Calculated properties

Compound	System	Functional	Remark	(+2/0) charge transition level above the a-GeO₂ VBM [eV]	Trap level (+2/0) below E_C of a-GeO₂ [eV]
near-interfacial oxygen vacancy in the GeO₂/Ge(111) system	distance to interface 1 = 0.6 Å, in a-GeO₂, Ge coordination number 2	HSE06	one site in one model; one charge is only metastable; not converged with the cell's size; this method missed its lab check	2.49	2.69